First-principles data

Formula & Space group & System & Functional & Remark & Magnetization M [μB per atom] & expt. \\
\hline
intermetallic VFe$_{2}$Cu & I$\bar{4}$m2, No. 119 & - & PBEsol+SOC & doubtful & 0.69 & - \\
D022-Mn3Ga & I4/mmm & - & DFT-LDA & - & 0.29 & saturation moment per atom = 0.26 μB (D022) \\
cerium silver oxide (CeAgO) & P4/nmm, No. 129 & - & r2SCAN meta-GGA & - & 0.30 & - \\
praseodymium rhodium silicide (PrRhSi) & P4/nmm, No. 129 & - & PBEsol+U & - & 0.27 & - \\
MnSeF & P3m1, No. 156 & - & LDA (VWN) & - & 1.33 & - \\
1T-vanadium ditelluride & - & - & HSE06+D3(BJ) & - & 0.49 & - \\
BaFe2Si2N & I4/mmm & - & r2SCAN+rVV10 & - & 0.57 & - \\
hafnium niobium vanadium nitride (HfNbVN$_{3}$) & P312, No. 149 & - & HSE06 hybrid DFT & - & 0.17 & - \\
intermetallic PdCo$_{8}$ & I4/mmm, No. 139 & - & HSEsol & doubtful: the cells may be in different spin or electronic states, so their differences needn't come from the stated change & 1.76 & - \\
intermetallic Co$_{4}$Pd$_{5}$ & I4/mmm, No. 139 & - & DFT-LDA & - & 0.99 & - \\
Fe3PbSb2 & P-6m2 & - & r2SCAN meta-GGA & - & 1.43 & - \\
lanthanum iron aluminum oxide (La$_{2}$FeAlO$_{6}$) & I4/m, No. 87 & +1.5% biaxial strain in the (001) plane & HLE17 & not the ground state & 0.50 & - \\
TiPt$_{2}$Se$_{4}$Te$_{2}$ & P$\bar{3}$m1, No. 164 & -1% uniaxial strain along [11-20] & DFT-LDA & - & 0.00 & - \\
MnIn & P6/mmm & -1% uniaxial strain along [11-20] & DFT (PBEsol) & - & 1.38 & - \\
niobium manganese silicide (Nb$_{2}$Mn$_{3}$Si) & R$\bar{3}$m, No. 166 & - & r2SCAN meta-GGA & - & 0.70 & - \\
Mn$_{5}$SbTe$_{2}$ & I4/mmm, No. 139 & - & HSE06 hybrid DFT & - & 2.39 & - \\
intermetallic TiMn$_{2}$Ga & Fm$\bar{3}$m, No. 225 & - & r2SCAN+rVV10 & doubtful & 1.17 & - \\
intermetallic TiCo$_{2}$In & Fm$\bar{3}$m, No. 225 & - & MS2 & - & 0.26 & - \\
manganese silicide (Mn$_{5}$Si) & Cmmm, No. 65 & - & PBEsol+SOC & - & 0.51 & - \\
TaMoS$_{3}$Te & P3m1, No. 156 & - & LDA (VWN) & - & 0.00 & - \\
ilmenite-type MnNiO$_{3}$ & - & -3% biaxial strain in the (0001) plane, other dimensions held & optB88-vdW+U & - & 0.20 & unstrained MnNiO3 (R-3): saturation moment per atom = 0.088 μB (298 K, room temperature, not ground state) \\
MnGe$_{2}$I$_{6}$ & C2/m, No. 12 & on the lattice of MgGe2I6 & SCAN+rVV10 & - & 0.56 & - \\
orthorhombic MnPt4Ta2V & Cmmm, no. 65 & - & rev-vdW-DF2 & - & 0.28 & - \\
titanium niobium molybdenum germanide (Ti$_{3}$NbMoGe$_{3}$) & P4mm, No. 99 & - & HSE12s & - & 0.23 & - \\